First-principles data

## rhombohedral NaYS2 (R-3m, No. 166), magnesium dopant on an yttrium site (Mg_Y), 1 in 7
PBE results
lattice parameter along the a axis: 3.953 Å
cell parameter along the c axis: 20.01 Å
avg. dopant–NN distance (6 neighbors): 2.691 Å
change in average atomic volume: -1.517 %